Calculated properties

formula  symmetry  system  method  remark  result
Al[CH3CH(CH2)CH3]2Cl adsorbate on the Al-terminated Al3Ti(110) slab  -  -  detailed balance with unit sticking on rev-vdW-DF2  this method missed its lab check on binding energies; some starts fell apart, so it may be short-lived  log10 of the desorption rate constant in s⁻¹ (200 °C) 3.7; log10 of the desorption rate constant in s⁻¹ (300 °C) 6.3; log10 of the desorption rate constant in s⁻¹ (400 °C) 8.1
InGaZnO4 with an amorphous structure  -  In atom (bonded to 5 O at 2.05 to 2.24 Å), non-defective cell, melt-quench realization 1  r2SCAN with semicore states  such values missed their lab check, which had only other elements; a learned potential made the glass  quadrupole coupling C_Q of ¹¹⁵In 287 MHz
amorphous In-Ga-Zn-O (In:Ga:Zn = 3:1:2)  -  O atom (neighbours Ga at 1.96 Å (which has 5 O), In at 2.04 Å (5 O), In at 2.20 Å (5 O), In at 2.24 Å (6 O)), no defects, quench no. 4, restructured to lower energy, spectral broadening 1 eV, energy calibration based on the experimental peak position of ZnO  r2SCAN with a full core hole  such values missed their lab check; a learned potential made the glass  onset of the O K-edge absorption (where the cross-section reaches 0.25 Mb) 532.02 eV; centroid of the O K-edge absorption (over 528 to 548 eV) 538.50 eV; peak energy of the O K-edge absorption (1st of 2 peaks) 535.3 eV; peak energy of the O K-edge absorption (2nd of 2 peaks) 537.5 eV
a free-standing (110) film of 3 cation layers cut from polar orthorhombic (Pca21) ZrO2  -  polar axis c, bare  one-shot HSE06 on r2SCAN+rVV10 orbitals and geometries  not checked against measurements  energy of the crystal that it was cut from relative to the bulk monoclinic (P21/c) phase 62.4 meV per cation
lone Ru adatom on the Ga-alloyed Co(0001) surface, with Ga in 25% of top-layer sites  -  -  r2SCAN+rVV10  not checked against measurements; the added element's arrangement is assumed  hopping diffusion barrier in the easiest direction 0.654 eV; barrier for exchange with a surface atom 1.235 eV
α-cristobalite SiO2(101) surface with 4.9 single silanol groups per nm²  -  Cl atom (in Cl4H2NSi2; bonded to Si; Cl-Si 2.05 Å) of the adsorbed product of the step O-Si(SiCl3)Cl2* + NH3 → O-Si(SiCl3)Cl(NH2)* + HCl (earlier: Si2Cl6 binds at O-H and loses Cl as HCl; SiCl3 = trichlorosilyl), coverage 0.61 × 10¹⁴ cm⁻²  r2SCAN+rVV10  the product may have lower forms  height above the adsorbate-free surface's top heavy atom 2.4 Å
CuAl2  I4/mcm  interstitial Cu  r2SCAN + transition-state theory with r2SCAN vibrations  this method missed its lab check on diffusion in compounds  log10 of the defect's own diffusion coefficient in cm²/s at 300 °C (in the basal plane) -12.9
hydrogenated amorphous SiCN with 39 atomic percent hydrogen (simulated as Si36N22C28H54)  -  reaction Si-N + H2 → Si-H + H-N of one molecule with one Si-N bond, averaged over 3 representative bonds  r2SCAN+rVV10  barely checked against measurements; the glass is a bond-switching model; probably about 0.2 eV too low, to judge by coupled cluster on molecules; at some sites a higher saddle may lie on the way  transition-state energy (relative to the free gas and the empty glass) 2.37 eV; activation barrier (from the molecule's lowest state beside the bond) 2.44 eV
amorphous Al2O3 with 7.2 OH per nm², carrying the product of Mo(C6H6)2 → Mo(C6H6)* + C6H6  -  reaction Mo(C6H6)* + H2 → Mo(H2)* + C6H6 (with the co-reactant's H-H bond parted), 1.11 nm² cell, gas at 10 Pa  transition-state theory on HSE06-D3(BJ)//r2SCAN+rVV10  not checked against measurements; a higher saddle may lie on the way; a lower path may exist; a spin crossing wasn't calculated; an upper limit; its electronic state is in doubt; one patch of a glass that a learned potential made; the adsorbed product is no minimum; the precursor's own reaction is doubtful; the products lie above the transition state; the slab has a lower form  log10 of the reverse rate constant in s⁻¹ (250 °C) 8.2
AlN (aluminum nitride)  -  C dopant on a N site, charge +1, spin 1, about C1 symmetry, nucleus: Al with 3 N at 1.86 to 1.89 Å and 1 C at 1.97 Å, 1.97 Å from the atom with the most spin  DD-PBE0 on HSE06 geometries  the isotropic part lacks core polarization  isotropic ²⁷Al hyperfine coupling a -21.8 MHz; axial ²⁷Al hyperfine coupling b (A∥ = a + 2b) 1.13 MHz
the Σ13 (320) twin boundary in B20 CoSi  -  -  PBEsol + Landauer transport  the same calculation in r2SCAN missed its lab check on pure metals' clean boundaries; sensitive to the cell, as the crystal has few channels; its magnetic state is unsure  specific resistance of one spin channel alone (spin up) 94.1 fΩ m²; specific resistance of one spin channel alone (spin down) 94.1 fΩ m²
ligand exchange reaction [TiO(H2O)5]²⁺ + C4H6O6 → [TiO(C4H6O6)(H2O)4]²⁺ + H2O in water  -  ligand, in any protonation state: L-tartrate  LC-ωPBE-D3(BJ)/SMD//B3LYP-D4 with no outer waters  not checked against measurements, and ωB97M-V/SMD's mean absolute error on binding constants is 8.1 log units  log10 of the equilibrium constant at 25 °C -2.6
hole-induced peroxide defect (self-trapped holes, net charge +2) in amorphous In-Ga-Zn oxide of atomic ratio In:Ga:Zn = 10:1:1  -  residing within a few Å of oxygen at the upper edge of the valence band, initially bound to gallium at 1.89 Å and to indium at 2.10, 2.25 and 2.38 Å  HSE  a learned potential made the glass; not checked against measurements, and a related check on crystals missed; a single hole may be bound too weakly; one site in one model; includes a lasting rearrangement of the glass  transition level below conduction band (+2/+1) 0.79 eV; transition level above valence band (+2/+1) 1.37 eV
electron-attachment-induced SH loss from gas-phase PCl2(SH) giving PCl2⁻  -  -  CCSD(T)//ωB97X-D3(BJ)  not checked against measurements  thermochemical threshold energy at 0 K 0.97 eV
gas-phase dissociative ionization e⁻ + Mo(O)Et → MoO + C2H5⁺ + 2 e⁻  -  -  r2SCAN-D4//ωB97X-D3(BJ)  not checked against measurements  thermochemical threshold energy at 0 K 10.85 eV
H–I bond scission in adsorbed HI to give adatoms on oxygen-precovered Mo(110) (10.7 O atoms/nm²)  -  A = 1.12 nm²  rev-vdW-DF2  this method missed its lab check on clean surfaces' barriers; the layer has a lower arrangement that the search missed; any barrier to entering the layer is left out; the saddle is mainly another motion than the bond's breaking  energy of the transition state relative to the gas-phase reactant -0.55 eV
wurtzite ZnO with Ca on 41.7% of the cation sites  -  stress-free, one quasi-random Zn28Ca20O48 cell, single domain  r²SCAN  not checked against measurements  elastic constant C11 153 GPa; elastic constant C12 106 GPa; elastic constant C13 93 GPa; elastic constant C33 92 GPa; elastic constant C44 38 GPa
amorphous TiO2 with 4.1 OH per nm²  -  inhibitor layer of pyridine (bound by pyridine + H* → C5H6N*), 1.46 nm² cell  ωB97M-V//r2SCAN+rVV10  r2SCAN+rVV10 missed its lab check on layers' densities and losses; one more molecule would fit; one patch of a glass that a learned potential made  reaction energy per added molecule (from 0.7 to 1.4 per nm²) -1.05 eV; reaction energy per added molecule (from 1.4 to 2 per nm²) -0.79 eV
Si(001)-2×1 surface without adsorbates  -  band of the symmetric Si-H stretch of SiH3 bonded to Ge (one mode per cell) at the reacting site after the step SiH4(g) → SiH3* + H* (at neighbouring atoms of two dimers in one row (bare Si and bare Ge)), simulation cell of 2.4 nm²  rev-vdW-DF2  not checked against measurements; the product may have lower forms  infrared intensity (per cell, field normal to the surface) 17 km/mol
amorphous In-Zn mixed oxide with a molar In-to-Zn ratio of 1:2  -  O atom (bonded to 1 In and 3 Zn; 3.44 Å from the defect) at an O vacancy (charge +2; the missing O was bonded to 4 In; nearest metals In at 2.1 Å, In at 2.2 Å, In at 2.4 Å, In at 2.8 Å and Zn at 3.0 Å)  LAK on r2SCAN geometries  such values missed their lab check; a learned potential made the glass; includes a lasting rearrangement of the glass  quadrupole coupling C_Q of ¹⁷O 3.03 MHz
W(CO)6 adsorbed on TiN(111) with a full monolayer of O at the next N lattice sites and 1/3 ML H bonded to the O  -  not dissociated, surface concentration 1.08E14 cm-2  r2SCAN+rVV10  an idealized termination  net Bader charge on the adsorbate 0.00 e; work function change on adsorption -0.31 eV
non-symmetric 104° grain boundary on (2 -3 5)_1/(-1 0 -1)_2 in NiSi of the MnP type  -  -  r²SCAN  may depend on the cell's size  excess volume per area 0.20 Å; shortest Si-Si distance 2.36 Å; shortest Si-Ni distance 2.20 Å; shortest Ni-Ni distance 2.42 Å
MgO (magnesium oxide)  -  Ge dopant on a Mg site, global-minimum configuration found for each charge state  HSE  not checked against measurements  transition level above the valence band top at a hydrostatic volume change of -1.5% (+2/0) 4.167 eV; transition level above the valence band top at a hydrostatic volume change of +1.5% (+2/0) 4.038 eV; transition level above the valence band top at -2% biaxial strain in the (001) plane (+2/0) 4.186 eV; transition level above the valence band top at +2% biaxial strain in the (001) plane (+2/0) 3.975 eV; transition level above the valence band top at -1% strain under uniaxial stress along [110] (+2/0) 4.097 eV; transition level above the valence band top at +1% strain under uniaxial stress along [110] (+2/0) 4.028 eV
gaseous Si(NHSiMe3)  -  name: (trimethylsilylamido)silicon  CCSD(T)//ωB97X-D3(BJ)  not checked against measurements; a ground state's spin is unsure  adiabatic electron affinity 0.35 eV; anion vertical detachment energy 0.51 eV
amorphous In-Ga-Zn-O (In:Ga:Zn = 4:2:3)  -  O atom (bonded to 3 In and 1 Zn; 2.70 Å from the defect) at an O vacancy holding one H (charge -1; as H on metal; the missing O was bonded to 2 In and 1 Zn; nearest metals In at 1.7 Å, In at 2.1 Å, Zn at 2.1 Å, In at 3.4 Å and In at 3.5 Å)  r²SCAN  not checked against measurements; a learned potential made the glass; metals trap two of the electrons, and in HSE06 such forms are almost never as stable as charge +1; without the cell's charged background, about 0.2 eV higher per unit of positive charge; with the core hole its sign may differ  initial-state O 1s binding-energy shift (relative to its element's mean in the defect-free film) -0.03 eV; initial-state O 1s binding-energy shift (relative to the same atom without the defect) -0.05 eV
clean (0001) surface of ruthenium  -  reaction [C2H3O2]* + TiCl4 → Cl* + [C2H3O2]TiCl3* at a full inhibitor layer of acetic acid (bound by AcOH → C2H3O2* + ½ H2; 7.6 per nm²), lateral cell area 1.57 nm², under 10 Pa of gas  transition-state theory on r2SCAN+rVV10  not checked against measurements; a chelated product may be lower; a product has no bond to the surface, and might desorb; the adsorbed precursor is ionized, so this holds only at about one per cell; with estimated vibrations  log10 of the net rate per site in s⁻¹, ignoring competing reactions (150 °C) -15.1; log10 of the net rate per site in s⁻¹, ignoring competing reactions (250 °C) -12.3; log10 of the net rate per site in s⁻¹, ignoring competing reactions (350 °C) -10.4
reaction Hhfac* → hfac* + H* on Cu(111)  -  Hhfac: hexafluoroacetylacetone (enol), hfac: hexafluoroacetylacetonate  RPBE//rev-vdW-DF2  not checked against measurements  reaction energy (each species adsorbed separately) 0.38 eV
the reaction CH4* → CH3* + H* on Ir(211)  -  -  RPBE//rev-vdW-DF2  not checked against measurements  reaction energy (each species adsorbed separately) -0.62 eV
a shorted capacitor of polar (Pca21) Hf0.5Zr0.5O2 (001) between Mo(110) electrodes  -  8 cation planes thick, ordered alloy, bcc Mo strained to fit the film, abrupt single-domain model, polarization counted from cubic fluorite, with 1/2 O removed and 1/2 N added for each outermost cation at its top interface, polarized toward the top interface  TASK on r2SCAN+rVV10 geometries  not checked against measurements  shift of the top interface's electron barrier from the stoichiometric interface's -0.07 eV
bare TiSi2 (001) substrate (C54 phase)  -  Si atom (bonded to 3 C and Cl) of intact adsorbed SiMe3Cl, coverage 0.64 × 10¹⁴ cm⁻²  RPBE ΔSCF on r2SCAN+rVV10 geometries  its lab check passed, but had no case like this; the thin slab distorts; the surface is metastable, as it has a lower form; at best metastable, as a reacted form is lower  core-level Si 2p3/2 binding energy (from the Fermi level, calibrated to one measured line) 102.00 eV; core-level Si 2p3/2 binding-energy shift (relative to the substrate's own line) 2.92 eV
free-standing (001) slab of polar orthorhombic (Pca21) HfO2 with 6 cation layers  -  polar axis c, in-plane lattice relaxed, with areas as cut, with 1 × (OH⁻ added on the positive face and H⁺ added on the negative face) per 26 Å² cell  one-shot HSE06 on r2SCAN+rVV10 orbitals and geometries  not checked against measurements; sensitive to the arrangement of H; the k-mesh can miss a band edge  ionisation energy (polarization's positive face) 7.27 eV; ionisation energy (polarization's negative face) 7.14 eV; electron affinity (polarization's positive face) 2.09 eV; electron affinity (polarization's negative face) 1.96 eV; theoretical band gap (counting any surface states) 5.18 eV
isolated neutral O–Ni atom pair  -  lowest state found, E(AB) − E(A) − E(B)  scalar-relativistic PBE0  not checked against measurements  interaction energy (0.125 Å apart) 10763.7 eV; interaction energy (0.15 Å apart) 7770.7 eV; interaction energy (0.2 Å apart) 4398.0 eV; interaction energy (0.25 Å apart) 2722.5 eV; interaction energy (0.3 Å apart) 1812.3 eV; interaction energy (0.35 Å apart) 1264.0 eV